Calculated properties

## a-HfO2 (6.7 OH/nm²), surface Hf atom (bonded to 6 O, and to N of the adsorbate; 3.2 Å below the adsorbate-free surface's top heavy atom) beside intact adsorbed SiH3(NMe2), coverage 0.84 per nm²
PBEsol ΔSCF on r2SCAN+rVV10 geometries results
remark: its lab check passed, but had no case like this; one small patch, and a learned potential made the glass; its calibration, in a metal, may not carry over; less sure for a transition metal in a compound
BE(Hf 4f7/2) relative to E_vac of the surface prior to adsorption (single-line experimental calibration): 20.40 eV